First-principles data

Task: estimate the SevenNet-l3i5 (machine-learned potential) result for tetragonal Au2GeLaSi (space group I4mm, #107).
Answer: E_f -0.63 eV per atom

Q: What does RPA@r2SCAN give for cubic Nb3Ru (space group Fm-3m, #225)?
A: The E_f is -0.22 eV per atom.